{"formula": "monoclinic MnCu3AgTeO6", "sg": "C2", "xc": "r²SCAN+U", "largest atomic magnetic moment [μB]": 4.28, "saturation magnetization [T]": 0.00, "ferromagnetic stabilization energy relative to the lowest competing magnetic order [meV per magnetic atom]": -1.9}
{"formula": "triclinic Fe3MnF10", "sg": "P1", "xc": "r²SCAN+U", "largest atomic magnetic moment [μB]": 4.14, "saturation magnetization [T]": 0.00, "ferromagnetic stabilization energy relative to the lowest competing magnetic order [meV per magnetic atom]": -85.9}